Computed values

Crystal  System  Functional  Remark  Result
bare Ru(0001)  reaction CoCp2 → C10H9Co* + H* (by C-H scission; CoCp2 = bis(cyclopentadienyl)cobalt) at a full inhibitor layer of bis(dimethylamino)dimethylsilane (bound by SiMe2(NMe2)2 → SiC6H17N2* + ½ H2; 1.9 per nm²), 1.57 nm² cell, gas at 10 Pa  transition-state theory on r2SCAN+rVV10  not checked against measurements; the inhibitors move aside, over an unknown barrier; with estimated vibrations  Ea(from adsorbed state, 250 °C) in the Arrhenius rate law 0.82 eV; log10 of the prefactor of the reaction from the adsorbed state in s⁻¹ at 250 °C 11.7; decadic logarithm of the rate coefficient in s⁻¹ for reaction out of the adsorbed state at 250 °C 3.8; log kb (base 10, backward reaction, s⁻¹) at 250 °C 5.0; lg of the reactive collision probability at the surface at 250 °C -6.6
bare W(110) slab  reaction [C4H9S]* + Ta(NtBu)(NMe2)3 → NMe2* + [C4H9S]Ta(NtBu)(NMe2)2 (Ta(NtBu)(NMe2)3 = (tert-butylimido)tris(dimethylamido)tantalum) at a full inhibitor layer of butanethiol (bound by BuSH → C4H9S* + ½ H2; 6.1 per nm²), 1.48 nm² periodic slab, gas held at 10 Pa  transition-state theory on rev-vdW-DF2//r2SCAN+rVV10  not checked against measurements; an inhibitor lifts off the surface, over an unknown barrier; from a constrained structure, not a true saddle; with estimated vibrations  decadic logarithm of the rate coefficient in s⁻¹ for reaction out of the adsorbed state at 250 °C -82.9
bare TiN(100) surface  (1,3-cyclohexadiene)(p-cymene)ruthenium adsorbed on a full inhibitor layer of acetic acid (bound by AcOH → C2H3O2* + ½ H2; 5.6 per nm²), less one molecule per cell,, 1.78 nm² periodic slab, gas held at 10 Pa  transition-state theory on optB88-vdW//r2SCAN+rVV10  not checked against measurements; with estimated vibrations  log10 of the equilibrium fractional coverage by the intact molecule at 250 °C, ignoring reactions -3.7
Al2O3 (amorphous, bare surface)  reaction Ru(tmm)(CO)3 → Ru(tmm)(CO)2* + CO (Ru(tmm)(CO)3 = tricarbonyl(trimethylenemethane)ruthenium) at a full inhibitor layer of aniline (bound by aniline → C6H6N* + H*; 2.7 per nm²), less one molecule per cell,, 1.11 nm² of surface per supercell  optB88-vdW//r2SCAN+rVV10  not checked against measurements; one patch of a glass that a learned potential made  reaction energy with the products still adsorbed, referenced to the separated reactants 0.72 eV; reaction energy to the fully separated products, referenced to the separated reactants 0.54 eV